We ran DFT (r2SCAN) on TaVNb2O10 in Cm (remark: doubtful) and found that its conduction-band effective mass is 0.64 m_e.

When BaAg2O2 in I4_1/amd is calculated with PW91 (remark: doubtful: the differences between the cells may be largely numerical noise or rounding), the conduction-band effective mass is 0.76 m_e.

We ran DFT (PBEsol) on ordered In0.2Al0.8Sb in R3m (remark: doubtful) and found that its conduction-band effective mass is 0.16 m_e.

We ran DFT (PBE) on ScGa2Al5N8 in P-42m and found that its conduction-band effective mass is 0.39 m_e.

When Zn3SSe2 in P3m1 (-0.5% uniaxial strain parallel to [1-100]) is calculated with DFT (PBEsol), the conduction-band effective mass is 0.12 m_e.

When NaLaO2 in R-3m is calculated with DFT (PBE) (remark: doubtful), the conduction-band effective mass is 0.46 m_e.

We ran DFT (LDA) on ordered Ge1.5Sn1.5N4 in P-6 and found that its conduction-band effective mass is 0.15 m_e.

When LaSnAlTiO6 in F-43m is calculated with DFT (r2SCAN), the conduction-band effective mass is 1.51 m_e.

When CdMnTi2O6 in R3 is calculated with DFT (r2SCAN), the conduction-band effective mass is 2.27 m_e.

We ran rev-vdW-DF2 on PbGeO2 in Cm (at a pressure of 1 GPa) and found that its conduction-band effective mass is 0.46 m_e.

When LuTaO4 in I41md is calculated with DFT (PBE), the conduction-band effective mass is 1.05 m_e.

When BaPdS2 in Imma is calculated with DFT (r2SCAN), the conduction-band effective mass is 0.41 m_e.